DFT results

HSE06 hybrid DFT run on Si DB with three O nearest neighbours near the Si(001)/SiO2 interface (model #2), 2.6 Å deep in a-SiO2, measured from interface 1 (remark: one site in one model; its depth differs with its charge; this method missed its lab check) finished: ε(+1/0) − E_VBM, Si = 0.01 eV, trap level depth Ec − Et for the +1/0 transition, relative to Ec of silicon = 1.11 eV, Et − Ev (+1/0), a-SiO2 = 3.78 eV, (+1/0) charge transition level below the CBM of amorphous SiO2 = 3.69 eV